Q: What does PBEsol give for a neutral P vacancy (site 6 of 6) in In7P6Sb (P1) (28-atom cell, from the pure elements)?
A: The formation enthalpy is 2.47 eV.

Q: What does PET-MAD-S 1.6 (machine-learned potential) give for a neutral germanium antisite on the tin site ($\mathrm{Ge_{Sn}}$) (next to 2 Ge and 2 Si) in ordered Si$_{0.5}$Ge$_{0.3}$Sn$_{0.2}$ (Imm2) (30-atom cell, from the pure elements)?
A: The formation enthalpy is -0.27 eV.

Task: estimate the PET-OMat-S (machine-learned potential) result for a neutral vacancy on the magnesium sublattice ($\mathrm{V_{Mg}}$) (next to 12 Mg) in SnGaMg$_{14}$ (P$\bar{6}$m2) (32-atom cell, from the pure elements).
Answer: formation enthalpy 0.82 eV

Task: estimate the r2SCAN+D3(BJ) result for a neutral tellurium antisite on the vanadium site ($\mathrm{Te_{V}}$) (next to 3 Se and 3 Te) in V$_2$Hf$_3$Se$_9$Te (P3m1) (45-atom cell, from the pure elements) (remark: doubtful: it includes the strain energy of another functional's geometry).
Answer: formation enthalpy 2.40 eV

Q: What does SevenNet-0 (machine-learned potential) give for a neutral native chlorine interstitial ($\mathrm{Cl_{i}}$) in IrNiKCl$_6$ (P312) (27-atom cell, from the pure elements)?
A: The formation enthalpy is 0.78 eV.

Q: What does PET-OMat-S (machine-learned potential) give for a neutral native selenium interstitial ($\mathrm{Se_{i}}$) in Y$_8$P$_3$Se$_4$S (R$\bar{3}$m) (32-atom cell, from the pure elements)?
A: The formation enthalpy is 2.69 eV.

Task: estimate the r2SCAN result for a neutral vacancy on the gallium sublattice ($\mathrm{V_{Ga}}$) (site 2 of 3) in ordered In$_{0.25}$Ga$_{0.75}$Sb (Pm) (32-atom cell, from the pure elements).
Answer: formation enthalpy 2.47 eV

Task: estimate the PBEsol result for a neutral scandium antisite on the lanthanum site ($\mathrm{Sc_{La}}$) in Al$_4$ScLa (C2/m) (36-atom cell, from the pure elements).
Answer: formation enthalpy 0.04 eV

Task: estimate the r2SCAN+rVV10 result for a neutral Sn vacancy (11-fold site) in Ca2Au3Sn2 (C2/m) (42-atom cell, from the pure elements).
Answer: formation enthalpy 2.47 eV

Task: estimate the HSE06+D3(BJ) result for a neutral hydrogen interstitial defect ($\mathrm{H_{i}}$) in BeSe (P4/nmm) (64-atom cell, Se-rich) (remark: doubtful: it includes the strain energy of another functional's geometry).
Answer: formation enthalpy 2.32 eV

Q: What does MACE-MPA-0 (machine-learned potential) give for a neutral vacancy on the oxygen sublattice ($\mathrm{V_{O}}$) (site 3 of 8) in ordered Mg$_{0.625}$Zn$_{0.375}$O (Pm) (32-atom cell, from the pure elements)?
A: The formation enthalpy is 5.20 eV.

Q: What does HSE06+D3(BJ) give for a neutral vacancy on the gold sublattice ($\mathrm{V_{Au}}$) (site 1 of 2) in AuI (C2/m) (32-atom cell, I-rich) (remark: doubtful: it includes the strain energy of another functional's geometry)?
A: The formation enthalpy is 0.23 eV.